Calculated properties

Calculations on the (10-10) face of ruthenium (thickness t = 14.0 Å) with DFT-PBEsol yield a calculated energy band gap of 0.00 eV. Experimentally, bulk Ru (hexagonal, P63/mmc) has a band gap of 0 eV (a metal, no gap). With SCAN, we obtain for La2CoNi7Zn2 (space group P-6m2) a calculated energy band gap of 0.00 eV. Calculations on GaScO3 (space group R32, no. 155) with MS2 yield a calculated energy band gap of 4.20 eV. With GLLB-SC, we obtain for a two-dimensional structure of WMoO6 (space group Pm, no. 6) (2-layer) a calculated energy band gap of 1.90 eV. With DFT-PBEsol, we obtain for the (0 0 1) face of B1 indium nitride (thickness t = 9.3 Å) a calculated energy band gap of 0.00 eV. In the lab, bulk InN (wurtzite, P63mc) shows a band gap of 0.7 eV (298 K, approximate). Calculations on sodium tetrafluoroaluminate (space group Cmcm, no. 63) with HSE06@PBE yield a calculated energy band gap of 9.19 eV. With DFT-r2SCAN, we obtain for YSc2InAlN5 (space group Imm2, no. 44) a calculated energy band gap of 1.20 eV. Calculations on GaCCl (space group P-3m1, no. 164) with DFT (LDA) yield a calculated energy band gap of 0.00 eV. With DFT-HSE06, we obtain for strontium titanate (space group R3m, no. 160) a calculated energy band gap of 3.36 eV. As measured, SrTiO3 (perovskite) has a band gap of 3.2 eV (indirect, approximate). Calculations on the (1 1 0) face of CoSbO4 (space group Imma, no. 74) (thickness t = 8.4 Å) with vdW-DF yield a calculated energy band gap of 0.59 eV. Calculations on HfTiGe2O8 (space group Immm, no. 71) with HSEsol yield a calculated energy band gap of 2.98 eV. With GW (G0W0 from PBE), we obtain for GaAlSbAs (space group R3m, no. 160) a calculated energy band gap of 1.17 eV. Calculations on CsRb3Na2O6 (space group Pmm2, no. 25) with PBE+D3 yield a calculated energy band gap of 1.19 eV. Calculations on Cs2HF (space group R-3m, no. 166) with HSE06@PBE yield a calculated energy band gap of 4.34 eV. Calculations on YAlO3 (space group R-3c) with HSEsol yield a calculated energy band gap of 6.75 eV. Calculations on Cs2PdHgICl5 (space group I4mm) with revTPSS yield a calculated energy band gap of 1.42 eV.